Simulation summary

At the PBEsol on r2SCAN+rVV10 geometries level, a shorted AlN thin-film capacitor (wurtzite structure, (0001) orientation) with MoN(0001) electrodes terminated by molybdenum (ferroelectric: 8 cation layers, single domain, electrodes: NiAs-type MoN strained to the ferroelectric, interfaces: abrupt) (remark: the same calculation in r2SCAN+rVV10 missed its lab check; includes any change in the interface's bonding) shows a ΔΦ_B for electrons (P away from electrode − P toward electrode) of -0.62 eV.

At the rev-vdW-DF2 level, Al grown pseudomorphically on Re(0001) (remark: the same calculation in r2SCAN+rVV10 missed its lab check on wetting) shows an incremental formation energy per atom of layer 1 vs. unstrained bulk metal (negative values indicate wetting) of -0.92 eV, a differential formation energy per atom of monolayer 2 (reference: unstrained bulk metal) of -0.13 eV, a differential formation energy per atom of monolayer 3 (reference: unstrained bulk metal) of 0.06 eV, a Δγ for the first monolayer, bulk-metal reference of -2.23 J m-2, a first-layer binding energy per atom with respect to isolated gas-phase atoms (positive if bound) of 4.27 eV and an E_buried − E_overlayer per film atom, for the first monolayer under the top substrate layer of 0.85 eV.

At the optB86b-vdW on r2SCAN geometries level, Al on N's site in Ti2N (P42/mnm) (remark: not checked against measurements) shows a dissolution energy of Al with bulk Al and N2 as reference states of 7.74 eV.

According to DFT-LDA, (Mg, Hf)-codoped w-AlN with Mg on 25% and Hf on 25% of cation sites (relaxed lattice parameters and positions (zero stress), one Al24Mg12Hf12N48 SQS, no configurational averaging) has a c-axis longitudinal speed of sound under open-circuit conditions of 6.48 km s⁻¹.

At the DFT-LDA level, (La, Al) co-substituted perovskite SrTiO3 (1 La on Sr sites and 1 Al on Ti sites per 4 formula units) ((001) film, biaxial strain ε = -1%, minimum-energy configuration among those sampled, P2) (remark: not checked against measurements; for one orientation of the dopants) shows a ΔE_strain relative to the unstrained structure of 4.2 meV per formula unit and a mean biaxial stress (negative if compressive) of -2.1 GPa.

According to RPBE, a silicon-site vacancy in Ti5Si3 (pentatitanium trisilicide) (P6_3/mcm) (remark: the same calculation in r2SCAN missed its lab check on diffusion in compounds) has an E_f,eff (300 °C, stoichiometric composition) of 1.98 eV.

At the r2SCAN+rVV10 level, the band of the C-H stretch of CH2 bonded to C and N (the higher in wavenumber of 2 such; one mode per cell) at the reacting site before the step O-H* + O-Hf(NEtMe)3* → (O)2Hf(NEtMe)2* + HNEtMe (earlier: Hf(NEtMe)4 binds at O-H and loses NEtMe as HNEtMe) on amorphous SiO2 surface with 4.1 OH groups per nm² (cell covering 1.5 square nanometres) (remark: such values missed their lab check in r2SCAN+rVV10; one small patch, and a learned potential made the glass) shows a harmonic frequency of 3003 cm-1, an anharmonicity-corrected wavenumber (Morse model) of 2865 cm-1 and a ν̃_harm with H replaced by ²H of 2222 cm-1.

According to ωB97M-V//ωB97X-D3(BJ), the gas-phase dissociative electron attachment e⁻ + WFCl → WF + Cl⁻ (remark: not checked against measurements; includes a large, rough spin-orbit shift; a ground state's spin is unsure) has a thermodynamic threshold (T = 0 K) of 1.48 eV.

According to HSE06 hybrid DFT, AlB2 (P6/mmm) (remark: not checked against measurements) has a total Fermi surface area, summed over both spins of 33.2 Å⁻², a mean Fermi velocity v_F of 17.0 ×10⁵ m/s and a DOS at E_F of 0.109 states/(eV atom).

At the detailed balance with unit sticking on rev-vdW-DF2 level, CH3NCH2 adsorbed on Ru/Si-terminated CsCl-type RuSi(110) (remark: this method missed its lab check on binding energies) shows a log₁₀ of the desorption rate coefficient in s⁻¹ at 200 °C of 5.5, a log₁₀ of the desorption rate coefficient in s⁻¹ at 300 °C of 7.7 and a log₁₀ of the desorption rate coefficient in s⁻¹ at 400 °C of 9.2.

According to B3LYP-D4/C-PCM, Si-O hydrolysis in Si(NH2)3-OSiH3 (SiON cluster model, aqueous, H3PO4-assisted) (associative pathway, 3 additional explicit waters, etchant concentration 1 mol/L) (remark: this method missed its lab check; probably overstates the barrier, as another protonated group would leave first) has an increase in Gibbs energy at 25 °C across the pair of points setting the barrier in ωB97M-V of 95.9 kJ/mol.

According to r2SCAN meta-GGA, Li on Zr's site in monoclinic ZrO2 (P21/c) (net spin 1 μB at charge -2 and 0 μB at charge -3) (remark: one charge is never the lowest (negative U); the host also self-traps holes; from an extrapolated curve; such barriers missed their lab check, and real ones can be far lower) has a classical hole capture barrier at charge -3 from the configuration coordinate diagram of 0.01 eV and a Marcus barrier for hole capture in charge state -3 of 0.04 eV.

According to B2GP-PLYP-D3(BJ)//ωB97X-D3(BJ), the gas-phase dissociative ionization e⁻ + C2F5CH=CH2 → CF3CFCHCH2⁺ + F + 2 e⁻ (parent molecule: 3,3,4,4,4-pentafluoro-1-butene) (remark: this method's mean absolute error is over its lab check's limit) has a thermodynamic threshold (T = 0 K) of 12.77 eV.

At the r2SCAN meta-GGA level, an excess Li atom in non-crystalline Ti42C17N41 (largest interstitial voids as initial sites, relaxed, arithmetic mean over sites) (remark: not checked against measurements; a learned potential made the glass) shows an E_sol (ref. bulk Li) of -1.13 eV.

At the HSE06 on r2SCAN geometries level, an O atom (bonded to 2 Ga and 2 Zn at 1.85 to 2.17 Å) in a-GaZnO (Ga:Zn = 1:2) (sample 2, generated by quenching, no defect introduced) (remark: such values missed their lab check; a learned potential made the glass) shows an electric quadrupole coupling constant C_Q of the O-17 nucleus of -2.90 MHz.

At the DFT (PBEsol) level, C in fcc Rh at the Σ = 11 symmetric tilt boundary, GB plane (113), rotation axis [1-10] (solute coverage of one atom per 0.84 nm²) (remark: the same calculation in r2SCAN missed its lab check) shows a minimum segregation energy over all sites, relative to an interstitial site in bulk Rh (negative if bound) of -0.42 eV.